GaAlSb2 (P-4m2), (114) surface | r²SCAN+rVV10 | specific surface energy: 0.73 J/m^2
Hf2N2S (P-3m1) | r²SCAN+rVV10 | calculated energy gap: 1.18 eV
rhombohedral MnHfO3 (R3c), neutral vacant O site | r²SCANh | vacancy-induced change in total magnetic moment: 0.00 μB
tetragonal Zr2TiSi (P4_2/n), (1 3 0) surface plane | r2SCAN | work function Φ: 3.34 eV
Ca15MgIn31AlO64 (R3m) | r2SCAN | net magnetization: 0.00 Bohr magnetons per atom
monoclinic Ca4Al2Si2O11 (C2) | r2SCAN | mass density: 3.62 g/cm^3 | E_hull (compound itself excluded from the hull): 34 meV per atom | E_coh per atom: 6.24 eV atom⁻¹
rhombohedral Pb2ZnNiO6 (R3) | r²SCAN+U | maximum local magnetic moment: 1.70 μB | magnetisation μ0M: 0.00 T | energy gain of the FM state over the most stable alternative spin configuration: -2 meV per magnetic atom
Li2Ba2Mg2Al2GeSiN8 (C2) | r2SCAN | net magnetization: 0.00 Bohr magnetons per atom